DFT results

Calculations on the etch step (*Si)3Si• + CH3Cl(g) → (*Si)3SiCl + CH3(g) (the dangling bond taking Cl from CH3Cl) on (111) surface of silicon with one F atop every top-layer Si atom (surface area of 1.15 nm² per cell) with rev-vdW-DF2//r2SCAN+rVV10 (remark: not checked against measurements) yield an adsorption energy before reaction (negative if bound) of -0.33 eV, a reaction energy (from the separated reactants to the separated products) of -0.33 eV, a reaction energy (from the separated reactants to the adsorbed products, before desorption) of -0.43 eV and a desorption energy of the gaseous product of 0.10 eV.
With HSE06-D3(BJ)//r2SCAN+rVV10 with a CCSD(T) cluster correction, we obtain for the etch step (*O)3Si(NH2) + H2O(g) → (*O)2Si(NH2)(OH) + *OH (H2O breaking the Si-O back bond) on α-cristobalite SiO2(101) at a single-silanol coverage of 4.9 groups/nm² (simulation cell of 1.63 nm²) (remark: not checked against measurements) an adsorption energy before reaction (negative if bound) of -0.52 eV and a reaction energy (from the separated reactants to the product) of 0.60 eV.